Computed values

## amorphous InGaZnO4 of low density (5.53 g/cm³), In atom (bonded to 5 O; 3.85 Å from the defect) at an O vacancy holding one H (charge +1; as H on metal; the missing O was bonded to 1 In and 2 Zn; nearest metals Zn at 1.5 Å, Zn at 1.6 Å, In at 2.5 Å, Ga at 2.9 Å and Zn at 3.4 Å)
r2SCAN results
remark: such values missed their lab check, which had only other elements; a learned potential made the glass
quadrupole coupling C_Q of ¹¹⁵In: -198 MHz
field-gradient asymmetry η: 0.68

## Si32C16O48H32 supercell representing OSG (SiCOH) with one CH2 bridge per three oxygen bridges, one HF molecule, most favorable site in one cell, center to nearest glass atom 2.44 Å before insertion, shortest contact after insertion 1.72 Å for H–O, no thermal motion
r²SCAN+rVV10 results
remark: the glass is a bond-switching model
Bader charge of the molecule: -0.04 e
bond length in the molecule: 0.953 Å
largest displacement of an atom of the glass: 0.07 Å
strain energy of the glass: 0.05 eV

## ZrO2 with niobium on 12.5% of its cation sites and charge-compensating vacancies on 3.12% of its cation sites, in the polar orthorhombic Pca2_1 phase, σ = 0, Zr27Nb4O64 SQS (one configuration), monodomain, direction 1 = longest axis, direction 3 = +P defined from the fluorite structure
r²SCAN+rVV10 results
remark: not checked against measurements
piezoelectric constant e33: -2.18 C/m²
piezoelectric constant e31: -2.83 C/m²
piezoelectric constant e32: -2.70 C/m²
piezoelectric constant e15: -0.36 C/m²
piezoelectric constant e24: 0.50 C/m²

## pristine cobalt (0001) substrate, I atom (bonded to 3 Co of the surface; one of 2 alike) of reacted SiH2I2 (split into SiH (on Co), H (on Co) and 2 × I (on Co)), coverage = 1.19/nm2
r²SCAN ΔSCF on r²SCAN+rVV10 geometries results
remark: not checked against measurements; other products may be lower
core-level I 3d5/2 binding-energy shift (relative to I bonded to Si in gaseous SiH2I2, after adding the adsorbate-free surface's work function): -2.09 eV
initial-state part of the I 3d5/2 shift (relative to I bonded to Si in gaseous SiH2I2, after adding the adsorbate-free surface's work function): 0.87 eV
final-state (screening) part of the I 3d5/2 shift (relative to I bonded to Si in gaseous SiH2I2, after adding the adsorbate-free surface's work function): -2.96 eV